Formula & Symmetry & System & Theory & Remark & Conduction band minimum below the vacuum level [eV] \\
\hline
LuScS2Br2 & - & two-dimensional crystal & HISS & - & 3.97 \\
BiSeBr & P3m1 & two-dimensional crystal, 4 layers thick & rVV10 & doubtful & 4.70 \\
Mg2CdSe2Te & Cmc2_1 & (100) face, t_film = 13.0 Å & PBEsol & - & 3.76 \\
CsPbAs & R3m & (010) face, t_film = 10.9 Å & SG4 & - & 2.26 \\
Cs2PtH4 & P42/mnm & (100) surface, 15.2 Å film & r²SCAN & - & 1.03 \\
Cs2MgI4 & I4/mmm & (100) face, t_film = 5.8 Å & r²SCAN & - & 1.92 \\
SrCa4S5 & C2/m & (010) surface, 8.1 Å film & r²SCAN & - & 1.84 \\
BaMgF4 & Cmcm & (010) face, t_film = 14.4 Å & r²SCAN & - & 1.02 \\
ZrTi2Sn2S10 & C2/m & sheet, 2 layers & HSE06+D3(BJ) & - & 5.71 \\
Tl2Se5 & - & (010)-cut slab, approximately 12 Å thick & PBEsol & - & 4.53 \\
AlBN2 & R3m & (11-20) face, t_film = 8.5 Å & vdW-DF-cx & - & 2.72 \\
AsSe2 & C2 & two-dimensional crystal, 1 monolayer & HSE06+D3 & - & 3.19 \\
RbC & Pnma & (010) face, t_film = 9.4 Å & HSE06 & - & 0.67 \\
MgPdF6 & R-3 & (10-10) face, t_film = 4.3 Å & r²SCAN & - & 8.09 \\
FrLi2As & Pmmn & (010) face, t_film = 14.1 Å & BLYP & - & 1.90 \\
ordered GaTe0.5S0.5 & P6_3mc & two-dimensional crystal, 4 layers thick & HSE06+D3(BJ) & doubtful & 3.55 \\
Pd2GeO6 & - & neutral missing O atom (v_O) (next to 1 Ge and 2 Pd) in a sheet, 27-atom host supercell & HISS & doubtful & 6.80 \\
CdAt2 & R-3m & sheet, 3 layers & rVV10 & - & 4.59 \\
ZnAlPS & R3m & (11-20) face, t_film = 17.2 Å & HISS & - & 3.63 \\
BiAlO3 & - & (001)-cut slab, about 10 Å thick, orientation given in the ordered crystal's axes, with gallium in place of the outermost bismuth & HISS+SOC & - & 2.75 \\
CoPt2O6 & P-31m & (10-11) face, t_film = 12.0 Å & HISS & doubtful & 5.04 \\
Pb3Sn2Se5 & - & (010)-cut slab, t_film ≈ 9 Å, surface ∥ parent {100}_cubic, outermost Sn → Mg & PBEsol & - & 4.04 \\
ordered AlP0.4Sb0.6 & R3m & (11-20) face, t_film = 4.2 Å & HSE03 & - & 3.57 \\
RaMg2S3 & Immm & (010) face, t_film = 13.0 Å & PBEsol & - & 2.79 \\
KScSe2 & R-3m & (11-20) face, t_film = 5.9 Å & LDA & - & 3.40 \\
In2SnSe & I-42d & (110) face, t_film = 4.5 Å & TASK & - & 3.00 \\
RbPtO6I & P312 & (11-20) face, t_film = 7.8 Å & TM & - & 4.95 \\
USb2O6 & C2/m & two-dimensional crystal, 2 layers thick & r²SCAN+D4 & - & 4.32 \\
AlSiP3 & Pnma & (100) face, t_film = 11.7 Å & HSEsol & doubtful: the cells may differ in a second way, such as a distortion that only some of them made, so their differences needn't come from the stated change & 4.94 \\
Li2PbO3 & - & (010)-cut slab, thickness of about 14 Å, with substitution of the outermost Pb by Sn & vdW-DF-cx & - & 4.82 \\
MgZnO2 & Pmmn & (100) surface, 9.0 Å film & r²SCAN & - & 3.64 \\
AlTe & C2/m & sheet, 1 layer & rev-vdW-DF2 & - & 3.31 \\